SF6 on amorphous Al2O3 with fluorine at 7.2 per nm², coverage 0.90 per nm², intact; rev-vdW-DF2//r2SCAN+rVV10 (remark: not checked against measurements; one small patch, and a learned potential made the glass; the surface is metastable, as it has a lower form); adsorption energy, defined as E(adsorbate/surface) − E(surface) − E(free adsorbate) -0.31 eV
amorphous Ga-Zn-O with Ga:Zn = 5:1, O atom (bonded to 3 Ga; 3.87 Å from the defect) (the lower in shift of 2 such) at an O vacancy holding two H (charge +2; as one H on metal and a hydroxyl; the missing O was bonded to 3 Ga; nearest metals Ga at 1.8 Å, Ga at 1.9 Å, Ga at 2.2 Å, Ga at 3.4 Å and Ga at 3.7 Å); DFT-r2SCAN (remark: not checked against measurements; a learned potential made the glass; without the cell's charged background, about 0.2 eV higher per unit of positive charge; with the core hole its sign may differ); initial-state ΔBE(O 1s) vs. the O mean in the defect-free film -0.33 eV; ΔEB(O 1s, initial state) with respect to the same site in the defect-free cell 0.24 eV
amorphous Ga-Zn oxide (Ga:Zn = 2:1), Ga atom (neighbours O at 1.76, 1.88 and 1.89 Å; nearest metal Ga at 2.88 Å; 1.39 Å from the defect) with the most spin in its sphere at an O vacancy (charge +1; the missing O was bonded to 2 Ga and 1 Zn; nearest metals Ga at 1.4 Å, Ga at 1.8 Å, Zn at 2.6 Å, Ga at 3.5 Å and Zn at 3.6 Å); HSE06 on r2SCAN geometries (remark: not checked against measurements; a learned potential made the glass; this method's Ga and In couplings were 30 to 70% too small in two measured radicals; the isotropic part lacks core polarization; this form is never the stable one in HSE06); ⁶⁹Ga isotropic hyperfine coupling constant 967 MHz; smallest-magnitude principal value of the ⁶⁹Ga hyperfine tensor 906 MHz; intermediate-magnitude ⁶⁹Ga A-tensor principal component 908 MHz; largest-magnitude principal value of the ⁶⁹Ga hyperfine tensor 1086 MHz
two-atom system of uncharged Li and Ti in free space, lowest electronic state found, classical scattering by the repulsive part of the potential, by centre-of-mass energy; scalar-relativistic ωB97M-V (remark: not checked against measurements); transport cross section at 100 eV 1.60 Å²; transport cross section at 300 eV 0.751 Å²; transport cross section at 1000 eV 0.294 Å²; transport cross section at 3000 eV 0.103 Å²
(2×1) Si(001) with H termination everywhere else, band of the antisymmetric B-H stretch of BH2 bonded to Ge and Si (one mode per cell) at the reacting site after the step B2H6(g) → BH3* + BH3(g) (at the two atoms of one dimer (bare Si and bare Ge)), 2.4 nm² cell; r2SCAN+rVV10 (remark: the product may have lower forms); ω_harm 2626 cm-1; anharmonic frequency (Morse estimate) 2523 cm-1; harmonic frequency of the deuterated isotopologue (D replacing H) 1967 cm-1
HfO2 + 6.25 at.% Si (cation basis), orthorhombic Pbca, antipolar, stress-free, one quasi-random Hf30Si2O64 cell; r2SCAN+rVV10; ECN of Si 4.7; average bond distance of Si to its bonded neighbors 1.765 Å; ECN of Hf 6.8; average bond distance of Hf to its bonded neighbors 2.130 Å; ECN of O 3.2; average bond distance of O to its bonded neighbors 2.087 Å
gas-phase DEA reaction CFBr + e⁻ → CF + Br⁻; r2SCAN-D4//ωB97X-D3(BJ) (remark: not checked against measurements); reaction threshold energy from thermochemistry at 0 K -0.48 eV
amorphous TiO2 with 4.1 OH per nm², dicarbonyl(cyclopentadienyl)(ethyl)ruthenium adsorbed, 1.46 nm² cell; transition-state theory on ωB97M-V//r2SCAN+rVV10 (remark: not checked against measurements; one patch of a glass that a learned potential made); molecular desorption activation energy from the local Arrhenius slope at 250 °C 0.92 eV; log10 of the rate coefficient for molecular desorption in s⁻¹ at 150 °C 7.0; log10 of the rate coefficient for molecular desorption in s⁻¹ at 250 °C 9.1; log10 of the rate coefficient for molecular desorption in s⁻¹ at 350 °C 10.5; log10 of the rate coefficient for molecular desorption in s⁻¹ at 450 °C 11.5
a-Ga2O3, Ga atom (neighbours O at 1.80, 1.80, 1.87 and 1.88 Å; nearest metal Ga at 2.86 Å; 2.11 Å from the defect) at an O vacancy (charge +1; the missing O was bonded to 3 Ga; nearest metals Ga at 1.8 Å, Ga at 2.1 Å, Ga at 3.0 Å, Ga at 3.2 Å and Ga at 3.3 Å); LAK on r2SCAN geometries (remark: not checked against measurements; a learned potential made the glass; the isotropic part lacks core polarization; this form is never the stable one in HSE06); ⁶⁹Ga isotropic hyperfine coupling constant -6.9 MHz; smallest-magnitude principal value of the ⁶⁹Ga hyperfine tensor 3.5 MHz; intermediate-magnitude ⁶⁹Ga A-tensor principal component -11.0 MHz; largest-magnitude principal value of the ⁶⁹Ga hyperfine tensor -13.1 MHz
wet-etch step in which HF in water breaks the Si-O bond of the SiO2 cluster model SiF3-OSi(OH)3, 3 further explicit waters, etchant at 1 mol/L, associative path; PBE0-D3(BJ)/SMD//B3LYP-D4 (remark: this method missed its lab check); activation free energy at 25 °C (largest rise from the reactants or any earlier minimum) 35.4 kJ/mol; decadic logarithm of the Eyring–Polanyi rate per bond in s⁻¹ at 25 °C with etchant at 1 mol dm⁻³ 6.6
subsurface interstitial N under the Ru(10-10) surface, 1.4 N atoms/nm², most stable site 2.15 to 4.3 Å deep; r2SCAN+rVV10 on rescaled rev-vdW-DF2 geometries (remark: the same calculation in rev-vdW-DF2 missed its lab check on pure metals); E_abs = E(host + N) − E(host) − [E(NH3, gas) − 3/2 E(H2, gas)] 2.85 eV; E − E(N on surface) 2.65 eV
model SiOCH: methylated a-SiO2, 2.8 Si-CH3 nm⁻², 1.4 OH nm⁻², reaction [C4H12NSi]* + Ru(chd)(CO)3 → [C4H12NSi]Ru(chd)(CO)2* + CO (Ru(chd)(CO)3 = tricarbonyl(1,3-cyclohexadiene)ruthenium) at a full inhibitor layer of bis(dimethylamino)dimethylsilane (bound by SiMe2(NMe2)2 + H* → SiC4H12N* + C2H7N; 0.7 per nm²), 1.45 nm² cell, gas at 10 Pa; transition-state theory on r2SCAN+rVV10 (remark: not checked against measurements; an unconfirmed saddle; one patch of a glass that a learned potential made; the slab may have a lower form; with estimated vibrations); log10 of the site-normalized net reaction rate in s⁻¹ at 150 °C, with competing channels neglected -17.4; log10 of the site-normalized net reaction rate in s⁻¹ at 250 °C, with competing channels neglected -14.4; log10 of the site-normalized net reaction rate in s⁻¹ at 350 °C, with competing channels neglected -12.3
bare W(110), reaction MoCl5 → MoCl4* + Cl* at a full inhibitor layer of 1-hexyne (bound by BuCCH → C6H9* + ½ H2; 5.4 per nm²), 1.48 nm² cell; rev-vdW-DF2//r2SCAN+rVV10 (remark: not checked against measurements; an unconfirmed saddle; the adsorbed precursor is ionized, so this holds only at about one per cell; the top may be a constrained point on the way into the layer); ΔE‡ (from the adsorbed state) 1.77 eV
amorphous phase of In-Ga-Zn-O with 4:1:1 cation stoichiometry, In atom (bonded to 5 O; to 6 O without the defect; 2.26 Å from the defect) at an O vacancy (charge 0; the missing O was bonded to 2 In and 2 Ga; nearest metals Ga at 1.5 Å, Ga at 1.7 Å, In at 2.3 Å, In at 2.4 Å and Ga at 3.4 Å); LAK on r2SCAN geometries (remark: such values missed their lab check, which had only other elements; a learned potential made the glass; the structure isn't a minimum in HSE06); C_Q(¹¹⁵In) 119 MHz
amorphous In-Zn oxide (In:Zn = 1:5), O atom (bonded to 1 In and 3 Zn; 2.51 Å from the defect) at an O vacancy holding two H (charge +2; as one H on metal and a hydroxyl; the missing O was bonded to 1 In and 3 Zn; nearest metals Zn at 1.9 Å, Zn at 2.2 Å, In at 2.3 Å, Zn at 2.8 Å and Zn at 3.1 Å); LAK on r2SCAN geometries (remark: such values missed their lab check; a learned potential made the glass; the sign means little, as η is near 1); oxygen-17 quadrupolar coupling C_Q 2.48 MHz
amorphous phase of In-Ga-Zn-O with 10:1:1 cation stoichiometry, In atom (bonded to 6 O; 3.73 Å from the defect) at interstitial H (charge +1; as a hydroxyl; nearest metals In at 2.6 Å, In at 2.6 Å, In at 3.0 Å, In at 3.1 Å and In at 3.2 Å); DFT-r2SCAN (remark: such values missed their lab check, which had only other elements; a learned potential made the glass; includes a lasting rearrangement of the glass); C_Q(¹¹⁵In) 227 MHz; ηQ 0.44
gaseous Al(tBu)Cl2, name: (tert-butyl)dichloroaluminium; binary-encounter-Bethe (BEB) theory on Hartree-Fock orbitals with an ωB97M-V threshold (remark: not checked against measurements); total electron-impact ionization cross section at 70 eV 19.1 Å²; total electron-impact ionization cross section at 100 eV 18.4 Å²; total electron-impact ionization cross section at 200 eV 14.3 Å²; total electron-impact ionization cross section at 500 eV 8.27 Å²; total electron-impact ionization cross section at 1000 eV 4.97 Å²
two-atom system of uncharged Te and Hg in free space, lowest electronic state found, relative to the separate atoms; scalar-relativistic PBE0 (remark: not checked against measurements); potential energy of interaction with the atoms 1.5 Å apart 39.21 eV; potential energy of interaction with the atoms 1.6 Å apart 25.36 eV; potential energy of interaction with the atoms 1.8 Å apart 10.20 eV; potential energy of interaction with the atoms 2 Å apart 3.615 eV; potential energy of interaction with the atoms 2.2 Å apart 0.910 eV; potential energy of interaction with the atoms 2.4 Å apart -0.021 eV
clean AlN (10-10), reaction GaCH3(g) → GaCH3* (adsorption of a growth species), 1.23 nm² cell; r2SCAN+rVV10 (remark: not checked against measurements); reaction energy for adsorption (negative if exothermic) -2.47 eV
Si3≡Si• dangling bond near the Si2N2O/Si(001) interface, 1.0 Å into the Si from interface 2, total charge -1, reaction: Si-H + H in a bond of the channel → bare Si + H2; r2SCAN + transition-state theory with a kT/h prefactor (remark: one path at one site in one model; the bonds that change differ from those named; the products have a lower arrangement; the same calculation in HSE06 missed its lab check); common logarithm of the zero-point-corrected back-reaction rate in s⁻¹ at 125 °C 3.9; common logarithm of the zero-point-corrected back-reaction rate in s⁻¹ at 400 °C 7.8
(111) surface of TiN with a full oxygen overlayer where the next nitrogen layer would lie and hydrogen on every third oxygen atom, C atom (in C5H14AlO; bonded to 3 H and Al; one of 2 alike) of reacted AlMe2(OiPr) (turned into C5H14AlO (with H from the slab, on O)), coverage 1.08 per nm²; RPBE ΔSCF on r2SCAN+rVV10 geometries (remark: its lab check passed, but had no case like this; an idealized termination; other products may be lower; the hole is probably overscreened in this small cell); C 1s XPS peak position on a Fermi-referenced binding-energy scale calibrated with one measured line 284.49 eV
gas-phase reaction SiMe4 + NH3 → SiMe3(NH2) + CH4; ωB97M(2)//PBE0-D3(BJ); enthalpy of reaction at 298 K -57.0 kJ/mol
pyridine adsorbed on hydroxylated wurtzite ZnO(10-10), with 3.0 terminal OH, 3.0 bridging OH and 3.0 H2O per nm², coverage 0.75 per nm², intact; r2SCAN+rVV10; surface deformation energy 0.08 eV; adsorbate deformation energy 0.01 eV; interaction energy of the deformed adsorbate and surface -0.73 eV; change in nonlocal dispersion energy on adsorption -0.28 eV
gas-phase ligand-exchange reaction Co(CH2CHCH2)(CO)3 + SiH3N(CH3)2 → Co(N(CH3)2)(CO)3 + SiH3CH2CHCH2; ωB97M-V//ωB97X-D3(BJ); Eckart tunnelling factor for the highest-energy transition state of the triplet pathway at 100 °C 1; Eckart tunnelling factor for the highest-energy transition state of the triplet pathway at 200 °C 1; Eckart tunnelling factor for the highest-energy transition state of the triplet pathway at 300 °C 1; Eckart tunnelling factor for the highest-energy transition state of the triplet pathway at 400 °C 1